C<sub>7</sub>H<sub>6</sub>O<sub>3</sub>S (P2<sub>1</sub>/c, monoclinic) by r2SCAN+rVV10 shifted to the HSE06 gap -> refractive index for 589 nm light polarised parallel to the b-axis 1.71, refractive index at 589 nm for light polarized almost perpendicular to the bc plane 1.93, refractive index (589 nm, 8° from c) 2.19
C<sub>11</sub>H<sub>14</sub>N<sub>4</sub>O<sub>7</sub> (P-1, triclinic) by r2SCAN+rVV10 shifted to the HSE06 gap -> n (λ = 589 nm, E at 10° to a) 1.61, real part of the refractive index at 589 nm with the electric field 45° off the b axis 2.04, refractive index (589 nm, 28° from c) 2.20
B1 Br4 K1 (Pmn2<sub>1</sub>, orthorhombic) by r2SCAN+rVV10 shifted to the HSE06 gap -> n (E ∥ a, λ = 589 nm) 1.76, refractive index for 589 nm light polarised parallel to the b-axis 1.77, index of refraction for c-polarized light (589 nm) 1.78
TiOF (P2/m) by r2SCAN+U shifted to the HSE06 gap -> index of refraction for c-polarized light (589 nm) 2.13, n (E ∥ a, λ = 589 nm) 3.25, refractive index for 589 nm light polarised parallel to the b-axis 3.97